At the HSE12 level, CuAgZnIn (F-43m) shows a wavenumber of the lowest-lying optical phonon at the Brillouin zone centre (negative if imaginary) of 96.37 cm^-1.
According to optPBE-vdW, LaC (I4/mmm) has a formation energy per atom of 0.1 eV per atom.
According to PET-OMAD-S+D3(BJ) (machine-learned potential), In2Ga2AlSb5 (Imm2) (remark: without LO-TO splitting) has a highest optical phonon frequency at Γ of 324 cm^-1.
According to r²SCAN+rVV10, TiRuNiAl (F-43m) has a near-Fermi-level density of states (DOS, window half-width ≈ 0.2 eV) of 0.713 states/eV per atom and a mean Fermi velocity ⟨v_F⟩ of 3.393 10⁵ m/s.
According to DFT-r2SCAN, orthorhombic GaSe (gallium(II) selenide) (Pnnm, no. 58) has a wavenumber of the lowest-lying optical phonon at the Brillouin zone centre (negative if imaginary) of 52.95 cm^-1, an ε_∞ (isotropic average) of 7.540 and a polarization-averaged long-wavelength refractive index of 2.746. Measurements on GaSe (phase not stated) find an electronic permittivity of 6.55 and a refractive index of 2.6 (mid-infrared).
At the LAK level, hexagonal Y3Al4Ge2 (P-62m, no. 189) shows a calculated E_g of 0.0 eV.
According to DFT-r2SCAN, rhombohedral EuIrCuZn (R3m, no. 160) has an atomic volume of 20 Å³/atom.
At the DFT-HSE06 level, rhombohedral Y2RuNi3 (R-3m, no. 166) shows a formation energy per atom of -0.3 eV per atom.